Task: estimate the HSEsol result for a defect pair of an Y substitutional on Hf and a P substitutional on Si (Y(Hf)–P(Si)) in HfSiO4 (space group I41/amd) (lowest-energy configuration for each charge state) (remark: not checked against measurements).
Answer: V_rel (q = -2, E_F = VBM) 13.3 Å3, Ω_rel for q = -2 with E_F at the conduction-band minimum 6.1 Å3, strain derivative of the defect formation energy, dE_f/dε, for biaxial tension in the (001) plane, q = -2, E_F at the VBM -194 meV/%, strain derivative of the defect formation energy for uniaxial stress along [100] (tensile strain positive), charge state -2, E_F at the VBM, minimum over defect orientations -95 meV/% and strain coefficient of the formation energy (tension positive) for uniaxial loading along [100] with free lateral relaxation, most positive over orientations, charge -2, Fermi level at E_V -87 meV/%

Task: estimate the PBEsol ΔSCF on r2SCAN+rVV10 geometries result for a surface Pt atom (bonded to 9 Pt, and to Si of the adsorbate; 0.2 Å above the adsorbate-free surface's top heavy atom) beside the adsorbed product of the step SiH2Cl2 → SiH2Cl* + Cl* on bare Pt(111) slab (coverage = 0.94/nm2) (remark: its lab check passed, but had no case like this; the program warned about the relaxation's electronic state; the product may have lower forms).
Answer: Pt 4f7/2 core-level binding energy (CLBE, Fermi-level reference, aligned to one measured peak) 71.59 eV and Pt 4f7/2 relative binding energy (substrate line set to zero) 0.52 eV

Task: estimate the r2SCAN+rVV10 result for the ligand transfer Cl* + CF3COOH → CF3COO* + HCl, which hands CF3COO to a top Co atom (originally bonded to 5 Cl) on CoCl2 surface with (10-14) orientation (lateral cell area of 1.49 nm²).
Answer: ZPE(TS) − ZPE(adsorbed state) -0.12 eV, zero-point vibrational energy correction to the TS energy, with separated reactants as the zero of energy -0.09 eV, ΔZPE_ads (before reaction) 0.03 eV and zero-point energy correction to the reaction energy, from separated reactants to separated products -0.13 eV

Task: estimate the rev-vdW-DF2 result for H2O adsorbed on Ru/Si-terminated CsCl-type RuSi(110) precovered with 13.4 O per nm² (0.97 nm² cell) (remark: the surface itself rearranges; the layer has a lower arrangement that the search missed; may include a further rebuilding of the surface).
Answer: Bader net charge Q_ads 0.03 e, work function change upon adsorption, ΔΦ -0.94 eV and ω_max of the adsorbate (harmonic) 3598 cm^-1

Task: estimate the B3LYP-D4/C-PCM result for the aqueous oxidation of the Ge-Ge bond of GeH3-GeH3 (a cluster model of germanium) by H2O2 with NH3 (extra explicit H2O: 3, etchant: 1 M and preassociated, oxidation: single-step) (remark: this method missed its lab check; ωB97M-V's barriers for Ge and SiGe are far above those from measured etch rates).
Answer: Gibbs free energy rise ΔG (25 °C, between the two barrier-defining points of ωB97M-V) 132.1 kJ/mol

Q: What does TASK give for an O vacancy near the interface of SiO2 on Si(001) (3.1 Å into the amorphous SiO2 from interface 2, at a site bonded to 2 Si) (remark: one site in one model; its rebonding leaves an atom further out short of a bond; the defect moves or rebonds away from this site; the same calculation in HSE06 missed its lab check)?
A: The Hubbard U of the defect level, U_eff, with q = -1 as the middle charge state is -0.33 eV.

Task: estimate the r2SCAN result for a defect pair of a vacant Al site and an O substitutional on As (Va(Al)–O(As)) in zinc-blende AlAs (charge 0, C3v symmetry, local vibrational mode: the 3rd highest of 5, mostly of atoms other than the defect's O, 2-fold degenerate, in a phonon gap) (remark: the ground state's spin is unsure).
Answer: highest single-atom kinetic energy fraction of the mode among 3 Al neighbors at 1.92 Å from the defect O atom 0.12, mode kinetic energy fraction on Al at 1.92 Å from the defect O atom (2nd highest value among 3 such neighbors) 0.11, fraction of the mode's kinetic energy on an Al atom 1.92 Å from the defect's O (3rd largest fraction among 3 such atoms) 0.11, modal KE fraction (nearby Al, maximum of 4 values) 0.06, squared amplitude of the normalised mass-weighted eigenvector on a nearby Al atom (2nd largest value among 4 such atoms) 0.05 and fraction of the mode's kinetic energy on a nearby Al atom (3rd largest contribution among 4 such atoms) 0.04

Q: What does r2SCAN ΔSCF on HSE06 geometries give for an Al atom (bonded to 4 O at 1.72 to 1.77 Å; 2.0 Å from the defect's centre; 1.1 Å into the amorphous Al2O3 from the interface) at an O vacancy (charge +2; 0.5 Å into the amorphous Al2O3 from the interface) in a stack of amorphous ZrO2 on amorphous Al2O3 (remark: atoms' shifts narrowly missed their lab check; one small model of the interface; includes a wider rearrangement of the stack; the frozen core made Al's shifts 12% off in test molecules)?
A: The Al 2p chemical shift relative to the same atom in the absence of the defect is 0.33 eV.

Task: estimate the RPBE result for a single Ge atom adsorbed on W(211) (remark: not checked against measurements).
Answer: adsorption energy relative to the free atom (negative = bound) -4.986 eV

Q: What does HSE06 give for interstitial Ti (Ti(i)) in cristobalite-like GeSe2 (space group I-42d) (remark: a lower state may be missing; less sure for a partly filled d or f shell; the host's gap may be too narrow; this method missed its lab check)?
A: The (2+/0) CTL above the VBM is 1.38 eV, the (2+/0) CTL below the CBM is 1.06 eV, the (0/-) CTL above the VBM is 1.80 eV, the (0/-) CTL below the CBM is 0.64 eV, the (-/3-) CTL above the VBM is 2.08 eV and the (-/3-) CTL below the CBM is 0.36 eV.

Task: estimate the r2SCAN result for an O atom (bonded to 1 In and 3 Zn; 2.98 Å from the defect) at an O vacancy holding one H (charge -1; as H on metal; the missing O was bonded to 2 In and 1 Zn; nearest metals In at 1.4 Å, In at 2.0 Å, Zn at 3.1 Å, Zn at 3.2 Å and In at 3.7 Å) in amorphous In-Zn-O with In:Zn = 2:1 (remark: not checked against measurements; a learned potential made the glass; metals trap two of the electrons, and in HSE06 such forms are almost never as stable as charge +1; includes a lasting rearrangement of the glass; without the cell's charged background, about 0.2 eV higher per unit of positive charge; with the core hole its sign may differ).
Answer: initial-state O 1s core-level binding energy shift relative to the O average in the defect-free film -0.22 eV and defect-induced initial-state shift in the O 1s binding energy of the same atom -0.17 eV

Task: estimate the r2SCAN result for F diffusion along the Σ9 (221)[1-10] STGB in fcc Rh (remark: this method missed its lab check).
Answer: diffusion activation energy along [1-10], including any defect formation 0.53 eV, diffusion activation energy along [11-4], including any defect formation 2.14 eV, activation energy difference relative to bulk diffusion, along the easiest direction -1.93 eV and Q_gb − Q_v + E_seg (minimum over directions, E_seg < 0 for segregation) -3.16 eV